DFT results

Within r2SCAN+rVV10, Ge substituting for W (5-fold site) in La2W2O9 (P-1) (1 in 4) is found to have a total magnetization of the cell of 2 μ_B and a highest spin moment of any atom of 0.595 μ_B.
Within BLYP, In-site Hg (Hg$_{In}$) (site 1 of 2) in YScIn$_2$N$_4$ (P4mm) (1 in 8) (remark: doubtful: a missing or small moment may come from starting with too little spin, or none) is found to have a total magnetization of the cell of 0.000 μ_B and a highest spin moment of any atom of 0.000 μ_B.
A neutral missing Ge atom (V$_{Ge}$) in ordered Ge$_{0.125}$Si$_{0.875}$ (P-4m2) (64-atom cell) was studied in hybrid DFT (HSE06) (remark: doubtful), where its total magnetization of the cell equals 0.000 μ_B.
Within SOGGA11, Ni substituting for Si (site 1 of 2) in B3Si (Imma) (1 in 8) (remark: doubtful: the moment doesn't fit the electron count, so bands are partly filled on this k-mesh) is found to have a total magnetization of the cell of 1.47 μ_B and a highest spin moment of any atom of 0.623 μ_B.
Mg6W3O14N (P1) (far pair) was studied in DFT (r2SCAN), where its total magnetization of the cell equals 2 μ_B and its highest spin moment of any atom equals 0.669 μ_B.
Pt-site Be (Be$_{Pt}$) in half-Heusler TiPtGe (1 in 8) was studied in WC (remark: doubtful), where its total magnetization of the cell equals 0.151 μ_B and its highest spin moment of any atom equals 0.019 μ_B.
Se-site Sb (Sb$_{Se}$) in K$_2$PbSSe (P-1) (1 in 6) was studied in DFT (LDA), where its total magnetization of the cell equals 1 μ_B and its highest spin moment of any atom equals 0.576 μ_B.
Within DFT (r2SCAN), a neutral missing Cl atom (V$_{Cl}$) (2-fold site) in a sheet of LiZnCl$_3$ (40-atom cell) is found to have a total magnetization of the cell of 1 μ_B and a highest spin moment of any atom of 0.107 μ_B.